| Crystal | System | Method | Remark | Result |
|---|---|---|---|---|
| hydroxylated monoclinic HfO2(-111), with 2.3 terminal OH and 2.3 bridging OH per nm², after 4.6 exchanges per nm² of OH for Cl | one impact of a neutral 25 eV Ar atom, incident along the normal, aimed at a point 0.1 Å from the highest Hf atom, on a line that passes 1.97 Å from Cl 1.2 Å above the top and 0.10 Å from Hf 0.3 Å below the top, slab at 0 K | r2SCAN molecular dynamics | one trajectory, not a mean | largest depth attained by Ar along the inward normal from the uppermost host atom (negative above it) -1.22 Å; closest approach d_min of the incident particle to any Cl atom 2.19 Å; closest approach d_min of the incident particle to any Hf atom 1.61 Å; closest approach d_min of the incident particle to any O atom 2.28 Å |
| fluorine-terminated silicon (100) in the 2×1 reconstruction (one F at each end of every dimer) | one impact of a neutral 75 eV Ar atom, impinging along the normal 0.1 Å from the centre of the widest gap in the top atoms, path 1.89 Å from Si at depth 1.2 Å and 0.15 Å from Si at depth 2.5 Å below the top, 0 K substrate | r2SCAN molecular dynamics | the slab is thin for this impact; one trajectory, not a mean | largest depth attained by Ar along the inward normal from the uppermost host atom (negative above it) 3.76 Å |
| clean Cu(111) | one impact of a neutral 75 eV Ar atom, incidence angle 0° from the normal, aiming point displaced 0.1 Å from the centre of the widest gap between the outermost atoms, closest approach of the incident line 1.36 Å to one topmost Cu and 1.47 Å to another, substrate temperature 0 K | r2SCAN molecular dynamics | one trajectory, not a mean | largest depth attained by Ar along the inward normal from the uppermost host atom (negative above it) 2.95 Å; closest approach d_min of the incident particle to any Cu atom 1.42 Å; maximum recoil energy E_r,max of Cu slab atoms 17.13 eV |
| reconstructed amorphous Al₂O₃ with F | one impact of a neutral 15 eV Ar atom, normal incidence, aimed 0.1 Å from the highest atom (F), path passing 0.07 Å from F 1.3 Å above the top and 0.98 Å from Al at the top, slab at 0 K | r2SCAN molecular dynamics | one trajectory, not a mean; a learned potential made the glass | largest depth attained by Ar along the inward normal from the uppermost host atom (negative above it) -0.76 Å; closest approach d_min of the incident particle to any Al atom 2.88 Å; closest approach d_min of the incident particle to any F atom 1.68 Å; closest approach d_min of the incident particle to any O atom 2.68 Å |
| GaN(0001) with 0.75 ML Cl (three per four top-layer Ga atoms) | one impact of a neutral 25 eV Ar atom, at normal incidence onto a 0 K slab, aimed 0.1 Å from the highest Ga, flight line 1.78 Å from Cl (height 1.8 Å above the top) and 1.85 Å from Cl (height 1.8 Å above the top) | r2SCAN molecular dynamics | one trajectory, not a mean | largest depth attained by Ar along the inward normal from the uppermost host atom (negative above it) -1.34 Å; closest approach d_min of the incident particle to any Cl atom 2.05 Å; closest approach d_min of the incident particle to any Ga atom 1.65 Å; closest approach d_min of the incident particle to any N atom 2.47 Å |
| clean Al(100) | one impact of a neutral 50 eV Ar atom, normal incidence, aimed 0.1 Å from the topmost Al atom, impact parameters 0.10 Å to top-layer Al and 1.90 Å to Al lying 2.1 Å below the top, slab temperature 0 K | r2SCAN molecular dynamics | the slab is thin for this impact; one trajectory, not a mean | largest depth attained by Ar along the inward normal from the uppermost host atom (negative above it) 0.27 Å |